Ti<sub>2</sub>CsAs<sub>2</sub> (I4/mmm) by r²SCAN → theoretical E<sub>gap</sub> 0.0 eV
SnS<sub>2</sub> (P4<sub>2</sub>/nmc) by r²SCAN → theoretical E<sub>gap</sub> 1.4 eV [lab value: SnS2 (2H): band gap 2.18 eV]
Lu<sub>2</sub>Ca<sub>2</sub>O<sub>5</sub> (C2/m) by HSE → theoretical E<sub>gap</sub> 4.9 eV
HfSr<sub>2</sub>SiO<sub>6</sub> (Fm-3m) by HSE → theoretical E<sub>gap</sub> 6.0 eV
SnMgFr<sub>2</sub>Te<sub>4</sub> (Fddd) by HSE → theoretical E<sub>gap</sub> 2.0 eV
CoMn<sub>2</sub>O<sub>6</sub>H (P2<sub>1</sub>) by r²SCAN+rVV10 → theoretical E<sub>gap</sub> 0.7 eV
BeLiPO<sub>4</sub> (I-4) by HSE → theoretical E<sub>gap</sub> 8.6 eV
CdKP (P4/nmm) by HSE → theoretical E<sub>gap</sub> 1.3 eV